amorphous InGaZnO4 generated with a cooling rate of 270 K/ps, In atom (bonded to 6 O at 2.07 to 2.45 Å), non-defective cell, melt-quench realization 1; r2SCAN meta-GGA (remark: such values missed their lab check, which had only other elements; a learned potential made the glass; the sign means little, as η is near 1); indium-115 quadrupolar coupling C_Q -188 MHz; EFG asymmetry parameter η 0.94